Simulation summary

- yttrium orthoniobate (YNbO4) (space group P2/c), (001) facet, thickness t = 5.3 Å: PBE0@PBE calculated energy gap 6.71 eV [experiment: bulk YNbO4 (C2/c): optical gap 4.3 eV (luminescence excitation spectrum)]
- ordered ZnSe0.5S0.5 (space group P2): HSEsol calculated energy gap 2.19 eV
- CsYHgSe3 (space group Cmcm): HSE06@PBE calculated energy gap 2.30 eV [experiment: band gap 2.54 eV (orthorhombic, single crystal, (001) face, measured on (001) crystal face)]
- ordered Hf0.5Ti0.5O2 (space group P21): HSE03 calculated energy gap 3.80 eV [experiment: Hf0.5Ti0.5O2 (orthorhombic, Pbcn): optical gap 3.42 eV (film, annealed, indirect allowed transition, XPS Hf:Ti 0.38:0.62, optical absorption)]